Calculated properties

| Compound | Functional | Result |
|---|---|---|
| adsorbed CH3F on N/Ti-terminated TiN(100) | rev-vdW-DF2 | adsorption-induced change in zero-point energy 0.03 eV; q_ads (Bader) -0.04 e; ΔWF on adsorption, 1.07 nm² per adsorbate -0.46 eV; highest unscaled harmonic adsorbate frequency ω_max 3058 cm^-1 |
| gaseous Ti(vinyl)4 | PBE0-D3(BJ) | shortest Ti–C bond distance between the central atom and a ligand 2.045 Å; longest Ti-C bond length, centre to ligand 2.070 Å; intrinsic atomic orbital charge on the central Ti 1.32 e; q_Bader(Ti), central atom 1.97 e |